At the r2SCAN+rVV10 level, the α-Ge3N4(10-10)/monoclinic TiS3(001) interface shows a work of separation per unit area of 0.58 J/m^2, a shortest interfacial contact distance of 2.38 angstrom and an interface dipole Δ of 0.87 eV.
According to r2SCAN+rVV10, the cubic Mo3Ga(111)/monoclinic Ir4Si5(001) interface has a work of separation per unit area of 4.67 J/m^2, a shortest interfacial contact distance of 2.55 angstrom and a V_CPD of -0.29 eV.
According to r2SCAN+rVV10, the triclinic HfZrO4(001) [baddeleyite (001)]/rhombohedral Sb2Te3(0001) interface has a work of separation per unit area of 0.35 J/m^2, a shortest interfacial contact distance of 3.02 angstrom and an interface dipole Δ of 0.33 eV.
According to r2SCAN+rVV10, the cubic YP(100)/tetragonal K2PtCl4(111) interface (remark: this method failed a lab check: work of separation) has a work of separation per unit area of 0.61 J/m^2.